Calculated properties

Within PBEsol+D3(BJ), CuPt-ordered GaP0.5As0.5(11-20) (R3m) (5.9 Å thick) (remark: doubtful: it includes the strain energy of another functional's geometry) is found to have a surface energy of 1.12 J/m².

rhodium metal(110) (8.0 Å thick) was studied in r²SCAN (remark: doubtful: it includes the strain energy of another functional's geometry), where its surface energy equals 2.52 J/m².

Within GGA-PBEsol, Bi1 La2(100) (I4/mmm) (6.9 Å thick) is found to have a surface energy of 0.91 J/m².

The (11-20) surface of TaWN2 (P-6m2) (8.7 Å film) was studied in rev-vdW-DF2 (remark: doubtful: it includes the strain energy of another functional's geometry), where its surface energy equals 2.51 J/m².

La3 Lu1 O6(11-20) (P3m1) (7.7 Å thick) was studied in PET-OMat-S (machine-learned potential), where its surface energy equals 0.86 J/m².

Within GGA-PBEsol, ordered GaP0.5Sb0.5(11-20) (P3m1) (4.1 Å thick) is found to have a surface energy of 0.44 J/m².

B2 Ba2 Ca1 O6(100) (C2/m) (8.4 Å thick) was studied in SevenNet-l3i5 (machine-learned potential), where its surface energy equals 0.73 J/m².

ordered Cd0.6Hg0.2Zn0.2Te(010) (Cm) (4.5 Å thick) was studied in GGA-PBEsol, where its surface energy equals 0.22 J/m².